First-principles data

Mn3Fe7Pt2Pd2 (P4mm) | DFT-PBEsol (remark: not the ground state; doubtful: the cells may be in different spin or electronic states, so their differences needn't come from the stated change) | largest on-site spin moment: 2.997 μ_B
CrBiCl₆ (C2), spins 120° spiral | HISS | largest on-site spin moment: 2.797 μ_B | ΔE relative to the FM-initialised state: -0.616 meV per Cr atom
Sr2CuP2O8 (C2/m) | rSCAN | largest on-site spin moment: 0.670 μ_B
FeTlCl₆ (R3̄) | DFT-PBEsol | largest on-site spin moment: 3.747 μ_B